Within r2SCAN with half a core hole, an O atom (neighbours Ga at 1.88 Å (which has 4 O), In at 2.18 Å (6 O), In at 2.26 Å (5 O), In at 2.29 Å (5 O); 2.72 Å from the defect) at an O vacancy (charge 0; the missing O was bonded to 2 In and 2 Zn; nearest metals Zn at 1.5 Å, Zn at 1.9 Å, In at 1.9 Å, In at 2.4 Å and Ga at 3.5 Å) in a-InGaZnO4 cooled at a rate of 270 × 10¹² K/s (remark: such values missed their lab check; a learned potential made the glass) is found to have a change in oxygen K-edge X-ray absorption onset energy from that of the same atom without the defect of -0.58 eV and a shift in the center of gravity of the O K-edge absorption relative to the same atom without the defect of -0.18 eV.